Task: estimate the vdW-DF-cx result for Cd2P2Se6 (R-3).
Answer: volumetric mass density 5.23 g/cm^3 and formation energy ΔEcp relative to the most competing phases -57 meV/atom
When it is measured, the density is 5.2 g/cm³ (rhombohedral, calculated from X-ray cell).

Q: What does r2SCAN+D4 give for AuGeTe (Pmn2₁, #31)?
A: The volumetric mass density is 8.50 g/cm^3, the formation energy ΔEcp relative to the most competing phases is 42 meV/atom and the density of states at the Fermi energy is 0.32 per eV per atom.

Task: estimate the r2SCAN result for ZrRu₃O₈ (Immm, #71).
Answer: volumetric mass density 6.47 g/cm^3, formation energy ΔEcp relative to the most competing phases 86 meV/atom, E_coh per atom 5.69 eV per atom and density of states at the Fermi energy 0.23 per eV per atom

Task: estimate the r2SCAN+U result for HfV₃O₉ (Cc, #9).
Answer: volumetric mass density 4.44 g/cm^3 and formation energy ΔEcp relative to the most competing phases 48 meV/atom

Q: What does r2SCAN give for TiTaTc₂ (Fm3̄m, #225)?
A: The volumetric mass density is 11.47 g/cm^3, the formation energy ΔEcp relative to the most competing phases is -15 meV/atom, the E_coh per atom is 6.88 eV per atom and the density of states at the Fermi energy is 0.74 per eV per atom.

Q: What does r2SCAN give for Sr₂Cu₃Ge₅ (Ibam, #72)?
A: The volumetric mass density is 6.37 g/cm^3, the formation energy ΔEcp relative to the most competing phases is 35 meV/atom, the E_coh per atom is 3.82 eV per atom and the density of states at the Fermi energy is 0.27 per eV per atom.

Task: estimate the r2SCAN+U result for HoVO3 (Pnma).
Answer: volumetric mass density 7.91 g/cm^3

Q: What does r2SCAN give for Sc₃InS₆ (R3, #146)?
A: The volumetric mass density is 3.42 g/cm^3, the formation energy ΔEcp relative to the most competing phases is 45 meV/atom and the E_coh per atom is 5.02 eV per atom.

Q: What does r2SCAN give for LiSrN (Pnma, #62)?
A: The volumetric mass density is 3.63 g/cm^3, the formation energy ΔEcp relative to the most competing phases is -13 meV/atom and the E_coh per atom is 3.32 eV per atom.

Task: estimate the r2SCAN+rVV10 result for Zr₂N₂S (P6₃/mmc, #194).
Answer: volumetric mass density 5.56 g/cm^3, formation energy ΔEcp relative to the most competing phases -187 meV/atom and E_coh per atom 6.97 eV per atom

Task: estimate the r2SCAN result for UIrGa₅ (P4/mmm, #123).
Answer: volumetric mass density 10.23 g/cm^3, formation energy ΔEcp relative to the most competing phases -65 meV/atom, E_coh per atom 4.36 eV per atom and density of states at the Fermi energy 0.18 per eV per atom

Q: What does r2SCAN+rVV10 give for Cs₃Te₂S (P6̄2m, #189)?
A: The volumetric mass density is 3.99 g/cm^3, the formation energy ΔEcp relative to the most competing phases is 41 meV/atom and the E_coh per atom is 2.82 eV per atom.

Task: estimate the r2SCAN result for Mg7HgZn56O64 (Cm).
Answer: volumetric mass density 5.52 g/cm^3, formation energy ΔEcp relative to the most competing phases 16 meV/atom and E_coh per atom 3.91 eV per atom

Task: estimate the r2SCAN result for ZrNb₂C₂ (Immm, #71).
Answer: volumetric mass density 7.06 g/cm^3, formation energy ΔEcp relative to the most competing phases 12 meV/atom, E_coh per atom 7.49 eV per atom and density of states at the Fermi energy 0.28 per eV per atom

Q: What does r2SCAN+rVV10 give for Rb₂Zn₃GeP₄ (C222, #21)?
A: The volumetric mass density is 4.16 g/cm^3, the formation energy ΔEcp relative to the most competing phases is 34 meV/atom and the E_coh per atom is 2.90 eV per atom.

Q: What does r2SCAN give for trirutile nickel(II) antimonate?
A: The volumetric mass density is 6.60 g/cm^3, the formation energy ΔEcp relative to the most competing phases is -131 meV/atom and the E_coh per atom is 4.50 eV per atom.